First-principles data

We ran HSE06 on r2SCAN geometries on Si-doped cubic BN (F-43m) with 6.25% of the N sites substituted (5.3×10²¹ cm⁻³) (periodic doping, neutral charge state, lattice vectors held at pristine r2SCAN values, -43m symmetry at the dopant, SOC off) (remark: not checked against measurements; another form is close in energy, and other methods may prefer it; its carriers are neither clearly free nor bound) and found that its shift on doping of the lowest level into which the conduction band edge splits (minority spin) is 0.028 eV, its spectral weight of the lowest level into which the conduction band edge splits (minority spin) is 66 %, its shift on doping of the second-lowest level into which the conduction band edge splits (minority spin) is 0.099 eV and its spectral weight of the second-lowest level into which the conduction band edge splits (minority spin) is 29 %.